{"formula": "[Bi(NH₃)₅(H₂O)₂]³⁺ dissolved in water", "case": "distorted pentagonal bipyramidal, singlet", "xc": "B3LYP-D4/C-PCM with no outer waters", "shortest bond length from Bi to ammonia [Å]": 2.399, "longest bond length from Bi to ammonia [Å]": 2.546, "shortest bond length from Bi to water [Å]": 2.813, "longest bond length from Bi to water [Å]": 2.868}